First-principles data

## amorphous HfO2 with 6.7 OH per nm², reaction [C4H9O3P]H* + Ru(EtCp)2 → [C4H9O3P]Ru(EtCp)* + EtCpH (Ru(EtCp)2 = bis(ethylcyclopentadienyl)ruthenium) at a full inhibitor layer of butylphosphonic acid (bound by BuPO3H2 + OH* → PC4H10O3* + H2O; 3.3 per nm²), less one molecule per cell,, 1.19 nm² cell
HSE06-D3(BJ)//r2SCAN+rVV10 results
remark: not checked against measurements; one patch of a glass that a learned potential made
reaction energy with the products still adsorbed, referenced to the separated reactants: 0.87 eV
reaction energy from the separated reactants to the separated products: 1.45 eV

## H-terminated Si0.5Ge0.5(100)-(2×1) with one H per dimer atom, etch step (*Ge)Si(OH)3 + H2O(g) → *GeH + Si(OH)4(g) (H2O breaking the last Si-Ge back bond; once the site has reacted with 2 H2O), at the Si atom initially coordinated to three O at 1.63, 1.64 and 1.64 Å and one Ge at 2.39 Å, breaking the 2.39 Å bond, 1.22 nm² supercell
HSE06-D3(BJ)//r2SCAN+rVV10 results
remark: not checked against measurements; may include the relief of strain in an etched pit; one random arrangement of the alloy
reaction energy from separated reactants to separated products: -0.70 eV
energy of the adsorbed products relative to the separated reactants: -1.16 eV
energy required to desorb the volatile reaction product: 0.46 eV

## reaction AlCpCl* → AlCl* + (Cp)* on Al/Rh-terminated RhAl(110)
optB88-vdW//rev-vdW-DF2 results
remark: this method puts whole depositions too far uphill
energy of reaction with all species adsorbed separately: 0.00 eV

## bare tungsten(110), reaction Hf(NMe2)4 → C8H23HfN4* + H* (by C-H scission; Hf(NMe2)4 = tetrakis(dimethylamido)hafnium) at a full inhibitor layer of 1,3-diisopropylimidazol-2-ylidene (bound by IiPr → C9H15N2* + ½ H2; 1.3 per nm²), less one molecule per cell,, 1.48 nm² supercell
rev-vdW-DF2//r2SCAN+rVV10 results
remark: not checked against measurements; its electronic state is in doubt
reaction energy with the products still adsorbed, referenced to the separated reactants: -3.12 eV

## SiHCl3* dissociation to SiCl3* + H* on Si-terminated PtSi(011) (cell axes ordered b < a < c)
r2SCAN+rVV10//rev-vdW-DF2 results
remark: not checked against measurements
energy of reaction with all species adsorbed separately: -1.62 eV

## β-Si3N4(0001) with 6.0 × 10¹⁴ cm⁻² OH and 6.0 × 10¹⁴ cm⁻² NH, reaction O-H* + Ru(acac)2(CO)2 → O-Ru(acac)(CO)2* + Hacac (Ru(acac)2(CO)2 = bis(acetylacetonato)dicarbonylruthenium), 1.50 nm² supercell
optB88-vdW//r2SCAN+rVV10 results
remark: not checked against measurements; the slab has a lower form
reaction energy with the products still adsorbed, referenced to the separated reactants: -0.37 eV
reaction energy from the separated reactants to the separated products: 0.68 eV
overall reaction energy, separated reactants to separated products (annealed surface): 0.41 eV
reaction energy for desorption of the gaseous product: 1.05 eV

## RuO(Me-amd)* → RuO* + Me-amd* over Ru(0001), Me-amd: N,N'-dimethylacetamidinate
RPBE//rev-vdW-DF2 results
remark: this method puts whole depositions too far uphill
energy of reaction with all species adsorbed separately: -0.38 eV

## F atom transfer from adsorbed MoF6 to the Si-terminated (112) surface of tetragonal MoSi2, leaving MoF5*
optB88-vdW//rev-vdW-DF2 results
remark: this method puts whole depositions too far uphill
energy of reaction with all species adsorbed separately: -1.14 eV

## amorphous SiO2 film surface with an areal OH density of 4.1/nm², reaction Ru(dmbd)(CO)3 → Ru(dmbd)(CO)2* + CO (Ru(dmbd)(CO)3 = tricarbonyl(2,3-dimethylbutadiene)ruthenium) at a full inhibitor layer of trimethoxy(propyl)silane (bound by Si(nPr)(OMe)3 + H* → SiC5H13O2* + CH4O; 2.8 per nm²), less one molecule per cell,, 1.45 nm² supercell
r2SCAN+rVV10 results
remark: not checked against measurements; a spectator ligand has slipped on or left its metal; one patch of a glass that a learned potential made; the separated products may be too high; the slab has a lower form
reaction energy from the separated reactants to the separated products: 1.93 eV

## the reaction CH3CH* + O* → CH2CH* + OH* on Mo(321)
r2SCAN+rVV10//rev-vdW-DF2 results
remark: not checked against measurements
energy of reaction with all species adsorbed separately: -0.08 eV

## amorphous Si44N62H26 (a model of SiN:H at 20 at.% H concentration), reaction Si-H + H2S → Si-SH + H2 of one molecule with one Si-H bond, one typical 1.48 Å Si–H bond, bonded neighbours: 1 H and 3 N for the target Si, 1 Si for the outgoing H
PBE0-D3(BJ) on r2SCAN+rVV10 geometries results
remark: the same calculation in r2SCAN+rVV10 missed its lab check on reaction energies; the glass is a bond-switching model
reaction energy (relative to the gas-phase molecule and pristine glass, by-product in the gas phase, negative if exothermic): -0.29 eV

## bare (100) facet of NiO, etch step F2(g) → 2 F (each on 1 Ni) (F2 breaking its F-F bond), 1.38 nm² surface cell
HSE06-D3(BJ)//r2SCAN+rVV10 results
remark: not checked against measurements; no Hubbard U
energy of reaction, separated reactants to product: -2.07 eV

## CH2NH_ads → CH2N_ads + H_ads on aluminum-terminated theta-phase CuAl2(001)
r2SCAN+rVV10//rev-vdW-DF2 results
remark: not checked against measurements
energy of reaction with all species adsorbed separately: 0.73 eV

## surface step cyclo[CH2CH2CH2CH2CH]* → cyclo[CH2CH2CH2CHCH]* + H* on the Si-terminated C54-TiSi2(111) surface
r2SCAN+rVV10//rev-vdW-DF2 results
remark: not checked against measurements
energy of reaction with all species adsorbed separately: 0.41 eV

## B–H bond scission in adsorbed BH to give adatoms on fluorine-precovered Rh(111) (13.9 F atoms/nm²), surface cell area 1.01 nm²
RPBE//rev-vdW-DF2 results
remark: not checked against measurements; an adsorbed state may be short-lived; an adsorbed atom has sunk below the surface
energy of reaction with all species adsorbed separately: 1.39 eV

## hydroxylated m-ZrO2(-111) surface (4.5 bridging OH/nm²), reaction O-H* + Hf(NMe2)4 → O-Hf(NMe2)3* + HNMe2 (Hf(NMe2)4 = tetrakis(dimethylamido)hafnium) at a full inhibitor layer of butanal (bound by butanal + H* → C4H9O*; 3.0 per nm²), less one molecule per cell,, 1.33 nm² supercell
optB88-vdW//r2SCAN+rVV10 results
remark: not checked against measurements
reaction energy with the products still adsorbed, referenced to the separated reactants: -1.97 eV

## the reaction HCN* → CH* + N* on Cu(111)
rev-vdW-DF2 results
remark: not checked against measurements
energy of reaction with all species adsorbed separately: 1.71 eV

## the reaction SiH3OC(CH3)(CHC(CH3)(O))* → acac* + SiH3* on Ir(111), acac: acetylacetonate
optB88-vdW//rev-vdW-DF2 results
remark: not checked against measurements; a lower, chelated state may have been missed
energy of reaction with all species adsorbed separately: -0.45 eV

## borosilicate glass with four B to 15 Si (modelled as Si30B8O72), reaction B-O + HF → B-F + H-O of one molecule with one B-O bond, at one 1.36 Å bond picked as typical, with the attacked B bonded to 3 O, and the leaving O to 1 B and 1 Si at an angle of 145° to the bond
r2SCAN on r2SCAN+rVV10 geometries results
remark: the same calculation in r2SCAN+rVV10 missed its lab check on reaction energies; the glass is a bond-switching model; the attacked bond doesn't fully break
reaction energy relative to the gas-phase molecule and the pristine glass (negative = exothermic): -0.03 eV

## surface reaction NH3* + O* → NH2* + OH* on the Al-terminated Al3Ti(110) surface
r2SCAN+rVV10//rev-vdW-DF2 results
remark: not checked against measurements
energy of reaction with all species adsorbed separately: 0.30 eV

## Ta(CH3)2(NH3)Cl2* dissociation to Ta(CH3)2(NH2)Cl2* + H* over ε-TaN(10-11) with N termination
r2SCAN+rVV10//rev-vdW-DF2 results
remark: this method puts whole depositions too far uphill
energy of reaction with all species adsorbed separately: -1.17 eV

## reaction Mo((CH3)3CNH)((CH3)3CN)(NH2)* → Mo((CH3)3CNH)((CH3)3CN)(NH)* + H* on Mo/N-terminated β-Mo2N(001)
r2SCAN+rVV10//rev-vdW-DF2 results
remark: this method puts whole depositions too far uphill; the program warned about an electronic state
energy of reaction with all species adsorbed separately: 0.03 eV

## the reaction SiH2Cl* → SiHCl* + H* on Ni/Si-terminated NiSi(111)
rev-vdW-DF2 results
remark: not checked against measurements
energy of reaction with all species adsorbed separately: -0.50 eV

## Si42C10O64 model of amorphous silicon oxycarbide containing 9 at.% carbon and no hydrogen, reaction Si-C + HF → Si-F + H-C of one molecule with one Si-C bond, at one 1.98 Å bond picked for a low product, with the attacked Si bonded to 3 O and 1 C, and the leaving C to 4 Si at angles of 108°, 108° and 120° to the bond
r2SCAN on r2SCAN+rVV10 geometries results
remark: the same calculation in r2SCAN+rVV10 missed its lab check on reaction energies; the glass is a bond-switching model
reaction energy relative to the gas-phase molecule and the pristine glass (negative = exothermic): -2.48 eV

## loss of a C atom from CNC* to the Co(0001) surface, leaving CN* + C*
r2SCAN+rVV10//rev-vdW-DF2 results
remark: not checked against measurements
energy of reaction with all species adsorbed separately: -0.75 eV

## H atom transfer from adsorbed CH4 to the Al-terminated RuAl(100) surface, leaving CH3*
RPBE//rev-vdW-DF2 results
remark: not checked against measurements
energy of reaction with all species adsorbed separately: 0.14 eV

## surface reaction Al(CH3)2Cl_ads → Al(CH3)2_ads + Cl_ads on Al3Sc(111), Al/Sc termination
rev-vdW-DF2 results
remark: this method puts whole depositions too far uphill
energy of reaction with all species adsorbed separately: -0.16 eV

## otherwise uncovered silicon (001) surface with 2×1 periodicity, reaction AlCl2* → AlCl* + Cl* (decomposition of an adsorbed fragment; the group's Cl moves to a surface Si atom that is two bonds from its site, and its Al atom bonds to a surface Si atom that is three or more bonds from its site) at the two atoms of one dimer (Si-AlCl2 and Si-Cl), 2.36 nm² surface cell
RPBE//r2SCAN+rVV10 results
remark: not checked against measurements; the initial surface has a lower form; the surface rearranged as it relaxed
net energy change on reaction, ΔE: 0.08 eV
reaction energy to the product, at the best site found: -0.57 eV

## surface reaction Ti(NH)Cl2_ads → Ti(NH)Cl_ads + Cl_ads on TiN(100), N/Ti termination
rev-vdW-DF2 results
remark: this method puts whole depositions too far uphill
energy of reaction with all species adsorbed separately: 0.94 eV

## fragmentation of surface-bound SiI2N(C(CH3)(NCH(CH3)2))(CH(CH3)2) into surface-bound SiIN(C(CH3)(NCH(CH3)2))(CH(CH3)2) and one I adatom on silicon-terminated CoSi2(111)
RPBE//rev-vdW-DF2 results
remark: not checked against measurements
energy of reaction with all species adsorbed separately: -0.79 eV

## reaction between Al(CH3)2Cl and Co(tmeda)Cl2 giving Al(CH3)2Cl2 and Co(tmeda)Cl on the Al/Co-terminated (110) facet of CoAl (all species adsorbed), tmeda: tetramethylethylenediamine
optB88-vdW//rev-vdW-DF2 results
remark: this method puts whole depositions too far uphill; a bond is so stretched that an adsorbate may be little more than its pieces; a pose with a barely broken bond is lower
energy of reaction with all species adsorbed separately: -1.01 eV

## glassy phosphosilicate network of composition Si32P4O74 with 0.125 P atoms per Si, reaction P=O + H2O → P(OH)-OH of one molecule with one P=O bond, at an individual P=O group chosen for a low-lying transition state, bond distance 1.45 Å, target P bearing 4 O, the group's O linked to 1 P
r2SCAN on r2SCAN+rVV10 geometries results
remark: the same calculation in r2SCAN+rVV10 missed its lab check on reaction energies; the glass is a bond-switching model
reaction energy relative to the gas-phase molecule and the pristine glass (negative = exothermic): 0.06 eV